Simulation summary

According to TPSS, a neutral Sc-on-Sn antisite in ScLiSn (space group F-43m) (24-atom cell) has a density of states within about 0.4 eV of the Fermi energy of 0.570 states/eV per atom.

At the rVV10 level, Ta2Sn2S6TeSe (space group P3m1) shows a density of states within about 0.4 eV of the Fermi energy of 0.371 states/eV per atom.